HfTiP (hafnium titanium phosphide) (P-62m)
functional: revTPSS
density of states within about 0.2 eV of the Fermi level: 0.883 states/eV per atom

HgZn3SeTe3 (Pmm2)
functional: DFT (PBEsol)
remark: doubtful
hole mass (harmonic mean over directions): 0.436 m_e

W-Mo compound W5Mo4 (I4/mmm), under 5 GPa
functional: MACE-MPA-0 (machine-learned potential)
lowest optical phonon at the zone centre (negative if imaginary): 118.4 cm⁻¹

Zr4N3 (Cmmm)
functional: r2SCAN+D3(BJ)
volume: 13.7 Å³ per atom

RbK3Na2As2 (rubidium potassium sodium arsenide) (P3m1), -3% [11-20] uniaxial strain, lateral dimensions fixed
functional: PET-OMat-S (machine-learned potential)
energy relative to the unstrained cell: 3.156 meV/atom
uniaxial stress, positive in tension: -1.005 GPa

YGa2Si2 (C2/m)
functional: LDA (VWN)
density of states within about 0.2 eV of the Fermi level: 0.443 states/eV per atom

Mg2ZrIn5 (C222)
functional: DFT (r2SCAN)
energy of formation: -0.14 eV per atom

HfZr3N (Pm-3m)
functional: DFT (r2SCAN)
volume: 18.8 Å³ per atom

RbLiTiF6 (rubidium lithium titanium fluoride) (P312)
functional: evGW@r2SCAN
theoretical smallest direct gap: 11.94 eV

Y5AlSb6 (yttrium aluminum antimonide) (R3)
functional: MACE-MPA-0 (machine-learned potential)
elastic constant C44: 13.21 GPa
Poisson's ratio (Hill average): 0.346
longitudinal speed of sound in a polycrystal: 3.926 km/s
transverse speed of sound in a polycrystal: 1.907 km/s
elastic Debye temperature: 193.4 K

Ti3C2Si (P63/mmc)
functional: vdW-DF2
density of states within about 0.4 eV of the Fermi level: 0.358 states/eV per atom

S3SeTe4Zn8 (P3m1)
functional: PET-OMat-S (machine-learned potential)
bulk modulus: 50 GPa